First-principles data

Within r2SCAN+rVV10, Y₃Sb₂Se in Immm is found to have a formation energy of -1.64 eV atom⁻¹.
Within r2SCAN, Ca₃Cu₈Ga₃ intermetallic in C2/m is found to have a resistivity × MFP, worst axis of 19.2 ×10⁻¹⁶ Ω m².
Within r2SCAN+U, BaSr₂CuF₈ (barium strontium copper fluoride) in P1̄ is found to have a calculated band-gap energy of 3.61 eV.
Within r2SCAN+rVV10, Ba₂AuAs₃ (barium gold arsenide) in Fmmm is found to have an interband imaginary permittivity ε″ at 0.5 eV of 9.8, an interband imaginary permittivity ε″ at 0.75 eV of 5.6, an interband imaginary permittivity ε″ at 1 eV of 9.5, an interband imaginary permittivity ε″ at 1.25 eV of 11, an interband imaginary permittivity ε″ at 1.5 eV of 11 and an interband imaginary permittivity ε″ at 2 eV of 15.
Within r2SCAN+rVV10, C16H16N2O2 in P-1 is found to have an E_above_hull of 243 meV atom⁻¹, a cohesive energy of 4.96 eV atom⁻¹ and a density of 1.34 g/cm³.
ScMg₂Ga₃ intermetallic in P4/mmm was studied in r2SCAN, where its interband imaginary permittivity ε″ at 0.5 eV equals 85, its interband imaginary permittivity ε″ at 0.75 eV equals 62, its interband imaginary permittivity ε″ at 1 eV equals 56, its interband imaginary permittivity ε″ at 1.25 eV equals 48, its interband imaginary permittivity ε″ at 1.5 eV equals 33 and its interband imaginary permittivity ε″ at 2 eV equals 24.
Within r2SCAN, Ni₃Al₉Si (nickel aluminum silicide) in P6₃/mmc is found to have a plasma energy ħω_p of 4.68 eV, an RMS Fermi velocity of 5.75 ×10⁵ m/s, a ρ0 × λ of 13.7 ×10⁻¹⁶ Ω m², a minimum plasma frequency of 4.27 eV, a maximum plasma frequency of 4.87 eV and a product of resistivity and electron mean free path along the most favourable axis of 12.8 ×10⁻¹⁶ Ω m².
CdInVCl6 in C2 was studied in HSE06, where its calculated band-gap energy equals 1.52 eV.
Within r2SCAN, V₃Mn₃Si₂ (vanadium manganese silicide) in R32 is found to have an average atomic basin volume of vanadium from Bader analysis of 10.0 Å^3, an average atomic basin volume of manganese from Bader analysis of 11.8 Å^3 and an average atomic basin volume of silicon from Bader analysis of 15.3 Å^3.
Within r2SCAN, Ti₅CuBi₃ intermetallic in P6₃/mcm is found to have an interband imaginary permittivity ε″ at 0.5 eV of 69, an interband imaginary permittivity ε″ at 0.75 eV of 41, an interband imaginary permittivity ε″ at 1 eV of 32, an interband imaginary permittivity ε″ at 1.25 eV of 25, an interband imaginary permittivity ε″ at 1.5 eV of 25 and an interband imaginary permittivity ε″ at 2 eV of 18.
La₂MgSn₈ intermetallic in P4/mmm was studied in r2SCAN, where its Fermi-level DOS projected onto La 5d orbitals (per eV per La atom) equals 0.42, its Fermi-level DOS projected onto La 4f orbitals (per eV per La atom) equals 0.18, its Fermi-level DOS projected onto Sn 5s orbitals (per eV per Sn atom) equals 0.071 and its Fermi-level DOS projected onto Sn 5p orbitals (per eV per Sn atom) equals 0.43.
Sc₂Hf₂Zr₅ intermetallic in C2/m was studied in r2SCAN, where its real relative permittivity (n² − k²) at 633 nm equals -6.2 and its imaginary permittivity ε″ at 633 nm equals 16.